clean TiN (100) facet, reaction Ru(cymene)(chd) → Ru(chd)* + cymene* (Ru(cymene)(chd) = (1,3-cyclohexadiene)(p-cymene)ruthenium) at a full inhibitor layer of bis(dimethylamino)dimethylsilane (bound by SiMe2(NMe2)2 → SiC4H12N* + C2H6N*; 1.1 per nm²), 1.78 nm² cell by rev-vdW-DF2//r2SCAN+rVV10 (remark: not checked against measurements; from a constrained structure, not a true saddle; its electronic state is in doubt) → energy of the transition state with respect to the separated reactants 4.58 eV, ΔE‡ (from the adsorbed state) 5.27 eV
amorphous HfO2 with 6.7 OH per 100 Å² of surface, reaction [C2H3O2]* + Hf(NO3)4 → NO3* + [C2H3O2]Hf(NO3)3* at a full inhibitor layer of acetic acid (bound by AcOH + OH* → C2H3O2* + H2O; 6.7 per nm²), less one molecule per cell,, 1.19 nm² cell, gas at 10 Pa by transition-state theory on HSE06-D3(BJ)//r2SCAN+rVV10 (remark: not checked against measurements; from a constrained structure, not a true saddle; one patch of a glass that a learned potential made; with estimated vibrations) → log10 of the forward rate constant from the adsorbed state (s⁻¹) at 250 °C -5.3